non-crystalline In-Ga oxide of metal composition In:Ga = 2:1, O atom (bonded to 1 In and 2 Ga; 3.13 Å from the defect) at interstitial H (charge -1; as H on metal; nearest metals In at 1.9 Å, In at 2.3 Å, Ga at 3.0 Å, Ga at 3.1 Å and In at 3.2 Å) by HSE06 on r2SCAN geometries (remark: such values missed their lab check; a learned potential made the glass; usually not the lowest form at this charge) => quadrupole coupling C_Q of ¹⁷O 5.48 MHz
amorphous InGaZnO_x (In/Ga/Zn molar ratio 2/3/1), O atom (bonded to 2 Ga and 1 Zn at 1.81 to 2.11 Å), undefected host, quenched structure no. 3 by LAK on r2SCAN geometries (remark: such values missed their lab check; a learned potential made the glass) => quadrupole coupling C_Q of ¹⁷O -4.10 MHz
non-crystalline Ga-Zn oxide of metal composition Ga:Zn = 5:1, O atom (bonded to 2 Ga and 1 Zn; 3.44 Å from the defect) at interstitial H (charge -1; as a hydroxyl; nearest metals Zn at 2.5 Å, Ga at 2.5 Å, Ga at 2.6 Å, Ga at 2.6 Å and Ga at 2.8 Å) by r²SCAN (remark: such values missed their lab check; a learned potential made the glass; metals trap two of the electrons) => quadrupole coupling C_Q of ¹⁷O 5.43 MHz, field-gradient asymmetry η 0.56
amorphous In-Ga oxide (In:Ga = 1:2), O atom (bonded to 2 In and 1 Ga; 2.71 Å from the defect) at an O vacancy holding one H (charge -1; as H on metal; the missing O was bonded to 3 In and 1 Ga; nearest metals Ga at 1.8 Å, In at 2.2 Å, In at 2.4 Å, In at 2.7 Å and Ga at 2.8 Å) by LAK on r2SCAN geometries (remark: such values missed their lab check; a learned potential made the glass; metals trap two of the electrons, and in HSE06 such forms are almost never as stable as charge +1; includes a lasting rearrangement of the glass) => quadrupole coupling C_Q of ¹⁷O 4.84 MHz
amorphous InGaZnO_x (In/Ga/Zn molar ratio 1/4/1), O atom (bonded to 1 In, 1 Ga and 1 Zn; to 2 In and 1 Ga without the defect; 3.62 Å from the defect) at interstitial H (charge -1; as a hydroxyl; nearest metals Ga at 2.4 Å, Ga at 2.5 Å, Ga at 2.6 Å, Ga at 3.0 Å and In at 3.1 Å) by LAK on r2SCAN geometries (remark: such values missed their lab check; a learned potential made the glass; metals trap two of the electrons, and in HSE06 such forms are almost never as stable as charge +1) => quadrupole coupling C_Q of ¹⁷O 4.64 MHz
non-crystalline In-Zn oxide of metal composition In:Zn = 2:1, O atom (bonded to 1 In and 3 Zn at 1.93 to 2.35 Å), undefected host, quenched structure no. 7 by LAK on r2SCAN geometries (remark: such values missed their lab check; a learned potential made the glass) => quadrupole coupling C_Q of ¹⁷O 0.51 MHz
amorphous In-Ga-Zn oxide (In:Ga:Zn = 1:3:6), O atom (bonded to 1 Ga and 3 Zn; 2.58 Å from the defect) at interstitial H (charge -1; as H on metal; nearest metals Zn at 1.7 Å, Zn at 1.9 Å, Zn at 2.0 Å, Zn at 3.1 Å and Zn at 3.4 Å) by LAK on r2SCAN geometries (remark: such values missed their lab check; a learned potential made the glass; usually not the lowest form at this charge; includes a lasting rearrangement of the glass) => quadrupole coupling C_Q of ¹⁷O 2.90 MHz
amorphous In-Ga-Zn oxide (In:Ga:Zn = 3:2:1), O atom (bonded to 3 Ga; 2.89 Å from the defect) at an O vacancy holding one H (charge -1; as H on metal; the missing O was bonded to 2 In and 1 Ga; nearest metals In at 1.9 Å, In at 2.1 Å, Ga at 2.4 Å, Ga at 3.3 Å and Ga at 3.4 Å) by HSE06 on r2SCAN geometries (remark: such values missed their lab check; a learned potential made the glass; it may ionize in a larger cell; metals trap two of the electrons, and in HSE06 such forms are almost never as stable as charge +1) => quadrupole coupling C_Q of ¹⁷O 5.30 MHz
amorphous In-Zn oxide (In:Zn = 5:1), O atom (of a hydroxyl; neighbours In at 2.28 Å (which has 6 O), In at 2.29 Å (6 O), In at 2.45 Å (6 O); H at 0.996 Å; 1.0 Å from the defect) at interstitial H (charge -1; as a hydroxyl; nearest metals In at 2.6 Å, In at 2.8 Å, In at 2.8 Å, In at 2.8 Å and In at 2.8 Å) by HSE06 on r2SCAN geometries (remark: such values missed their lab check; a learned potential made the glass; it may ionize in a larger cell; metals trap two of the electrons, and in HSE06 such forms are almost never as stable as charge +1; includes a lasting rearrangement of the glass) => quadrupole coupling C_Q of ¹⁷O -3.27 MHz, field-gradient asymmetry η 0.50
amorphous Ga-Zn oxide (Ga:Zn = 1:1), O atom (of a hydroxyl; neighbours Ga at 1.89 Å (which has 4 O), Ga at 1.92 Å (4 O); H at 0.982 Å; 0.98 Å from the defect) at interstitial H (charge +1; as a hydroxyl; nearest metals Ga at 2.4 Å, Ga at 2.5 Å, Ga at 2.6 Å, Zn at 2.9 Å and Zn at 3.1 Å) by LAK on r2SCAN geometries (remark: such values missed their lab check; a learned potential made the glass; includes a lasting rearrangement of the glass) => quadrupole coupling C_Q of ¹⁷O 6.91 MHz, field-gradient asymmetry η 0.79